Computed values

1. amorphous SiO2 with 4.1 OH per nm², reaction [C2H2N3]* + Ru(tmm)(CO)3 → [C2H2N3]Ru(tmm)(CO)2* + CO (Ru(tmm)(CO)3 = tricarbonyl(trimethylenemethane)ruthenium) at a full inhibitor layer of 1,2,4-triazole (bound by triazole + OH* → C2H2N3* + H2O; 3.4 per nm²), less one molecule per cell,, 1.45 nm² cell, gas at 10 Pa: transition-state theory on r2SCAN+rVV10 (remark: not checked against measurements; from a constrained structure, not a true saddle; one patch of a glass that a learned potential made; the slab has a lower form; with estimated vibrations) log10 of the net rate per site in s⁻¹, ignoring competing reactions (150 °C) -16.7, log10 of the net rate per site in s⁻¹, ignoring competing reactions (250 °C) -13.7, log10 of the net rate per site in s⁻¹, ignoring competing reactions (350 °C) -11.6
2. bare Ru(0001), reaction [C6H6N]* + Ru(cymene)(chd) → [C6H6N]Ru(cymene)* + chd (Ru(cymene)(chd) = (1,3-cyclohexadiene)(p-cymene)ruthenium) at a full inhibitor layer of aniline (bound by aniline → C6H6N* + ½ H2; 1.9 per nm²), 1.57 nm² cell, gas at 10 Pa: transition-state theory on r2SCAN+rVV10 (remark: not checked against measurements; a spectator ligand has slipped on or left its metal; from a constrained structure, not a true saddle; with estimated vibrations) log10 of the net rate per site in s⁻¹, ignoring competing reactions (150 °C) -14.3, log10 of the net rate per site in s⁻¹, ignoring competing reactions (250 °C) -12.1, log10 of the net rate per site in s⁻¹, ignoring competing reactions (350 °C) -10.6
3. amorphous Si3N4 with 4.3 NH2 and 4.3 NH per nm², reaction N-H* + Ru(PhEt)(Et-chd) → N-Ru(Et-chd)(PhEt·H)* (Ru(PhEt)(Et-chd) = (1-ethyl-1,4-cyclohexadiene)(ethylbenzene)ruthenium) at a full inhibitor layer of acetic acid (bound by AcOH + NH2* → C2H3O2* + NH3; 4.3 per nm²), less one molecule per cell,, 1.16 nm² cell, gas at 10 Pa: transition-state theory on optB88-vdW//r2SCAN+rVV10 (remark: not checked against measurements; a spectator ligand has slipped on or left its metal; an unconfirmed saddle; crowded by its periodic images; its edge-sharing tetrahedra may be unusually reactive; one patch of a glass that a learned potential made; the product can fall back, so it assumes a further step that takes 1 s; the slab has a lower form; with estimated vibrations) log10 of the net rate per site in s⁻¹, ignoring competing reactions (150 °C) -22.7, log10 of the net rate per site in s⁻¹, ignoring competing reactions (250 °C) -21.3, log10 of the net rate per site in s⁻¹, ignoring competing reactions (350 °C) -20.4
4. non-crystalline HfO₂ with 6.7 surface OH groups per square nanometer, reaction O-H* + HfCp2Me2 → O-Hf(C5H5)Me2* + CpH (HfCp2Me2 = bis(cyclopentadienyl)dimethylhafnium) at a full inhibitor layer of trimethoxy(propyl)silane (bound by Si(nPr)(OMe)3 + H* → SiC5H13O2* + CH4O; 2.5 per nm²), less one molecule per cell,, 1.19 nm² cell, gas at 10 Pa: transition-state theory on ωB97M-V//r2SCAN+rVV10 (remark: not checked against measurements; from a constrained structure, not a true saddle; one patch of a glass that a learned potential made; with estimated vibrations) log10 of the net rate per site in s⁻¹, ignoring competing reactions (150 °C) -26.6, log10 of the net rate per site in s⁻¹, ignoring competing reactions (250 °C) -22.0, log10 of the net rate per site in s⁻¹, ignoring competing reactions (350 °C) -18.9
5. bare W(110), reaction Mo(NtBu)2(NMe2)2 → Mo(NtBu)(NMe2)2* + NtBu* (Mo(NtBu)2(NMe2)2 = bis(tert-butylimido)bis(dimethylamido)molybdenum) at a full inhibitor layer of acetylacetone (enol) (bound by Hacac → C5H7O2* + ½ H2; 2.7 per nm²), less one molecule per cell,, 1.48 nm² cell, gas at 10 Pa: transition-state theory on rev-vdW-DF2//r2SCAN+rVV10 (remark: not checked against measurements; the inhibitors move aside, over an unknown barrier; the product can fall back, so it assumes a further step that takes 1 s; with estimated vibrations) log10 of the net rate per site in s⁻¹, ignoring competing reactions (150 °C) -23.5, log10 of the net rate per site in s⁻¹, ignoring competing reactions (250 °C) -22.8, log10 of the net rate per site in s⁻¹, ignoring competing reactions (350 °C) -22.3
6. bare Cu(111), reaction Hf(NMe2)4 → Hf(NMe2)3* + NMe2* (Hf(NMe2)4 = tetrakis(dimethylamido)hafnium) at a full inhibitor layer of benzotriazole (bound by benzotriazole → C6H4N3* + ½ H2; 4.7 per nm²), 1.48 nm² cell, gas at 10 Pa: transition-state theory on optB88-vdW//r2SCAN+rVV10 (remark: not checked against measurements; a surface atom is drawn up, over an unknown barrier; from a constrained structure, not a true saddle; the final products' energy is unknown; with estimated vibrations) log10 of the net rate per site in s⁻¹, ignoring competing reactions (150 °C) -37.4, log10 of the net rate per site in s⁻¹, ignoring competing reactions (250 °C) -31.3, log10 of the net rate per site in s⁻¹, ignoring competing reactions (350 °C) -27.1
7. bare TiN(100), reaction PhPO3H2 → C6H6O3P* + H* (by O-H scission, with the H going to the surface's N; PhPO3H2 = phenylphosphonic acid), 1.16 nm² cell, gas at 10 Pa: transition-state theory on rev-vdW-DF2//r2SCAN+rVV10 (remark: this method missed its lab check on sticking probabilities; an upper limit; no saddle was found) log10 of the net rate per site in s⁻¹, ignoring competing reactions (150 °C) 4.3, log10 of the net rate per site in s⁻¹, ignoring competing reactions (250 °C) 4.3, log10 of the net rate per site in s⁻¹, ignoring competing reactions (350 °C) 4.2, log10 of the net rate per site in s⁻¹, ignoring competing reactions (450 °C) 2.7
8. clean Mo(110) surface, reaction TaCl5 → TaCl4* + Cl* at a full inhibitor layer of (dimethylamino)trimethylsilane (bound by SiMe3(NMe2) → SiC5H14N* + ½ H2; 2.0 per nm²), 1.54 nm² cell, gas at 10 Pa: transition-state theory on rev-vdW-DF2//r2SCAN+rVV10 (remark: not checked against measurements; from a constrained structure, not a true saddle; the inhibitors move aside, over an unknown barrier; the top may be a constrained point on the way into the layer; with estimated vibrations) log10 of the net rate per site in s⁻¹, ignoring competing reactions (250 °C) 2.8, log10 of the net rate per site in s⁻¹, ignoring competing reactions (400 °C) 2.1, log10 of the net rate per site in s⁻¹, ignoring competing reactions (550 °C) 1.7
9. non-crystalline Al₂O₃ with 7.2 surface OH groups per square nanometer, reaction O-H* + WCl5 → O-WCl4* + HCl at a full inhibitor layer of acetylacetone (enol) (bound by Hacac + OH* → C5H7O2* + H2O; 3.6 per nm²), less one molecule per cell,, 1.11 nm² cell, gas at 10 Pa: transition-state theory on optB88-vdW//r2SCAN+rVV10 (remark: not checked against measurements; a product has no bond to the surface, and might desorb; a surface atom is drawn up, over an unknown barrier; from a constrained structure, not a true saddle; one patch of a glass that a learned potential made; the slab has a lower form; the top may be a constrained point on the way into the layer; with estimated vibrations) log10 of the net rate per site in s⁻¹, ignoring competing reactions (250 °C) 3.7, log10 of the net rate per site in s⁻¹, ignoring competing reactions (400 °C) 2.8, log10 of the net rate per site in s⁻¹, ignoring competing reactions (550 °C) 2.1